r2SCAN meta-GGA gives Mn4CuSn2Sb2 (Pmm2) a ΔEf of -0.1 eV/atom.
a learned potential, on slabs that it relaxed and DFT didn't predicts that Ti2Au2C (P-3m1) (face: (0 0 1)) has an average surface energy of the equilibrium crystal shape from slabs relaxed with a machine-learned potential rather than DFT of 1.61 J m⁻², an area fraction of the dominant facet family in the Wulff shape (MLIP-relaxed slabs, no DFT relaxation) of 32 %, a flatness of the equilibrium crystal shape from slabs relaxed with a machine-learning potential rather than DFT of 1.51, a Wulff shape elongation (MLIP-relaxed slabs, no DFT relaxation) of 1, an equilibrium morphology sphericity (slabs optimised by ML potential, not by DFT) of 0.87 and a {001} contribution to the surface area of the equilibrium crystal shape (ECS), from slabs optimized with an ML potential rather than DFT of 32 %.
r²SCAN+rVV10 predicts that Pd2Ag4Au3 (C2/m) has a volume per atom of 16 Å³/atom.
HSE (33% exact exchange) defect and phase energies with PBEsol corrections in mass action gives InAs:Be (47% GaAs, [Be] = 10^18.55 cm⁻³, growth temperature 750 °C, anion share 0.7) a supersaturation in energy terms of -0.128 eV.